the (100) Ti$_{4}$N$_{5}$ surface in I4/m (9.9 Å thick film) was studied in PBEsol, where its work function φ equals 3.46 eV.
A Zn$_{Cu}$ center in Hf$_{4}$Ir$_{3}$Cu in Pmm2 (1 in every 4 substituted) was studied in optB88-vdW, where its average DOS within approximately ±0.4 eV of the Fermi level equals 0.628 states/eV per atom.
A neutral V$_{In}$ center in InGa$_{3}$AlN$_{5}$ in Imm2 (50-atom supercell) was studied in r2SCAN, where its total spin magnetic moment of the cell equals 3 Bohr magnetons and its highest spin moment of any atom equals 0.636 Bohr magnetons.
A nanosheet of Pd$_{2}$GeO$_{6}$ in C2/m (2 layers thick) was studied in r2SCAN+D3(BJ), where its calculated direct gap E$_{g}$,dir equals 1.961 eV.
the (10$\bar{1}$0) TiMoN$_{2}$ surface in P$\bar{3}$m1 (4.9 Å thick film) was studied in r2SCAN, where its γ$_{surf}$ equals 1.95 J m⁻².
Within PBEsol, the (010) CrRh$_{5}$ surface in Cmmm (11.2 Å thick film) is found to have a calculated electronic band gap of 0.00 eV.
Within PET-OMat-S (machine-learned potential), the (100) BaAuSn surface in Imm2 (9.9 Å thick film) is found to have a γ$_{surf}$ of 0.52 J m⁻².
Within r2SCAN+rVV10, SnGeO2 in Pc is found to have a mean nearest-neighbour (NN) distance of germanium for a coordination number of 3 of 1.919 Å and a mean nearest-neighbour (NN) distance of tin for a coordination number of 3 of 2.142 Å.
Within SCAN, a neutral V$_{N}$ center (site 4 of 4) in Al$_{3}$GaN$_{4}$ in P3m1 (32-atom supercell) (remark: doubtful) is found to have a total spin magnetic moment of the cell of 0.188 Bohr magnetons and a highest spin moment of any atom of 0.013 Bohr magnetons.
Within PBEsol, Ba$_{3}$SrS$_{2}$H$_{4}$ in Cm is found to have a formation energy of -1.16 eV per atom.
A neutral V$_{Mg}$ center in MgHf$_{3}$Pd$_{4}$ in P4/mmm (32-atom supercell, elemental reference states) was studied in PBEsol, where its defect formation energy equals 2.14 eV.
Sc$_{8}$AsP$_{5}$S$_{2}$ in Immm was studied in PBEsol, where its mean atomic volume equals 18.0 Å³ per atom.
A nanosheet of Ga$_{2}$SeS in R3m (3 layers thick) was studied in rSCAN (remark: doubtful), where its ionisation energy equals 5.46 eV.
The (110) surface of Mg2ZnN2 in I4/mmm (11.1 Å film) was studied in r2SCAN+D3(BJ)-ATM, where its electron affinity equals 3.25 eV.
Na$_{4}$InRh$_{3}$Se$_{8}$ in R$\bar{3}$m was studied in MGGAC, where its hole effective mass m$_{h}$* harmonically averaged over directions equals 0.804 mₑ.
the (11$\bar{2}$0) BaAg$_{2}$ surface in P6/mmm (14.4 Å thick film) was studied in HSE12, where its average DOS within approximately ±0.2 eV of the Fermi level equals 0.277 states/eV per atom.